Computed values

triclinic SrTl2AsP (P1) was studied in r²SCAN, where its energy relative to the composition-weighted average of SrTl2As2 and SrTl2P2 in their R-3m forms equals 2.340 meV/atom.